formula & symmetry & case & method & remark & result \\
\hline
AlN(10-10), with one F on each top Al and one H on each top N, after adsorbing 8.6 HF per nm² & - & 0.93 nm² cell & r2SCAN+rVV10 & a rebuilt layer, which a real surface needn't reach & mean Bader charge before the modification (surface N bonded to 1 H of the added atoms) -2.49 e; mean Bader charge after the modification (surface N bonded to 1 H of the added atoms) -2.08 e; mean length of the intact back bonds to Al before the modification (surface N bonded to 1 H of the added atoms) 1.881 Å; mean length of the intact back bonds to Al after the modification (surface N bonded to 1 H of the added atoms) 1.905 Å \\
4H-SiC & P63mc & As migration by the vacancy mechanism, path: the lowest for long-range travel, on Si's site, paired with a vacancy of Si, charge +1 & DFT (PBEsol) & a change of spin could lower the barrier; a rival form or path lies close; not checked against measurements & lowest principal value of the saddle's elastic dipole less the ground state's orientation average (positive if it expands the crystal) -6.5 eV; middle principal value of the saddle's elastic dipole less the ground state's orientation average (positive if it expands the crystal) 20.8 eV; highest principal value of the saddle's elastic dipole less the ground state's orientation average (positive if it expands the crystal) 24.8 eV \\
bare (001) surface of C54-TiSi2 & - & Si atom (in Cl2Si2; bonded to Cl and Si, and to 2 Si and 2 Ti of the surface; one of 2 alike) of reacted Si2Cl6 (split into Cl2Si2 (on Si and Ti), 3 × Cl (on Ti) and Cl (on Si and Ti)), coverage 0.64 per nm² & r2SCAN+rVV10 & the thin slab distorts; the surface is metastable, as it has a lower form; other products may be lower & bond length Si-Cl 2.06 Å; bond length Si-Si 2.38 Å; shortest bond length Si-Si (to the surface) 2.28 Å; longest bond length Si-Si (to the surface) 2.50 Å; shortest bond length Si-Ti (to the surface) 2.88 Å; longest bond length Si-Ti (to the surface) 2.89 Å \\
monoclinic HfO2 & No. 14 & Ti in an interstitial position, net spin 0 μB at charge +4 and 1 μB at charge +3 & HSE06 hybrid DFT & the host also self-traps holes; such energies were too low in their lab check & vertical emission energy if radiative (hole capture at charge +3) 0.80 eV; vertical photoionization energy (hole release from charge +4) 3.48 eV \\
(100) surface of Si0.5Ge0.5 whose dimers each carry OH on silicon and H on germanium, on alternate sides of the row & - & etch step (*Ge)(*GeH)(*Si)Si(OH) + HF(g) + H2O(g) → (*Ge)(*GeH)SiF(OH) + *SiH + H2O(g) (HF breaking the Si-Si back bond, with H2O as the proton's relay), at the Si that starts bonded to O at 1.66, Si at 2.36, Ge at 2.40 and Ge at 2.47 Å, whose 2.36 Å bond breaks, 1.22 nm² cell & HSE06-D3(BJ)//r2SCAN+rVV10 with a ωB97M-V cluster correction & not checked against measurements; one random arrangement of the alloy & co-adsorption energy of both molecules before reaction (negative if bound) -1.18 eV \\
a-SiO2 with a surface OH coverage of 4.1 per nm² & - & reaction O-H* + MoCl5 → O-MoCl4* + HCl at a full inhibitor layer of CF3COOH (bound by CF3COOH + OH* → C2O2F3* + H2O; 3.4 per nm²), 1.45 nm² cell & r2SCAN+rVV10 & not checked against measurements; one patch of a glass that a learned potential made; the slab has a lower form & reaction energy (from the separated reactants to the separated products) 0.61 eV \\
the gas-phase dissociative electron attachment e⁻ + TiCl3(NC4H8) → TiCl2(NC4H8) + Cl⁻ & - & ligand: pyrrolidino & r2SCAN-D4//ωB97X-D3(BJ) & not checked against measurements & thermochemical threshold energy at 0 K 0.86 eV \\
monoclinic ZrO2 & - & F incorporated on the O sublattice, in its lowest form at each charge & DD-r2SCAN & the supercell may bias an open shell's anisotropy; not checked against measurements & lowest principal value of the elastic dipole (positive if it expands the crystal) (charge 0) 0.7 eV; middle principal value of the elastic dipole (positive if it expands the crystal) (charge 0) 1.5 eV; highest principal value of the elastic dipole (positive if it expands the crystal) (charge 0) 4.8 eV \\